Calculated properties

formula & system & theory & remark & base-10 logarithm of the reaction probability per incident gas molecule at 300 °C, if not blocked by the layer \\
\hline
the reaction Rh(acac)(cod)* → Rh(CH3C(O)CHC(CH2)O)(cod)* + H* on Rh(211) precovered with 7.9 NH per nm² & 1.78 nm² cell, acac: acetylacetonate, cod: 1,5-cyclooctadiene & harmonic transition-state theory on RPBE//rev-vdW-DF2 & any barrier to entering the layer is left out; may be too fast, as any rise to the separated fragments isn't counted & -22.1 \\
the reaction N2H4* → 2 NH2* on Ir(211) precovered with 1.8 CH2CHCH2 per nm² & 1.09 nm² cell & harmonic transition-state theory on rev-vdW-DF2 & this method missed its lab check on clean surfaces' barriers; any barrier to entering the layer is left out & 0.0 \\
reaction Ru(cymene)(tmm)* → Ru(cymene)* + tmm* on Ru(0001) precovered with 7.5 O per nm² & 1.59 nm² cell, cymene: p-cymene, tmm: trimethylenemethane & harmonic transition-state theory on rev-vdW-DF2 & this method missed its lab check on clean surfaces' barriers; any barrier to entering the layer is left out; only an estimate, as no saddle converged; may be too fast, as any rise to the separated fragments isn't counted & 0.0 \\
N2H4* → NH2NH* + H* on Mo(110) precovered with 3.6 PF3/nm² & A = 1.12 nm² & harmonic transition-state theory on rev-vdW-DF2 & this method missed its lab check on clean surfaces' barriers; the barrier may be too high, as the path starts above the reactants' lowest state; any barrier to entering the layer is left out & 0.0 \\